Calculations on P-site Te (TeP) in zinc-blende InP (charge state +1) with HSE06 yield a distance from Te to In (the 4 nearest In) of 2.84 Å and a stretching force constant between Te and In (the 4 nearest In) of 3.9 eV/Å².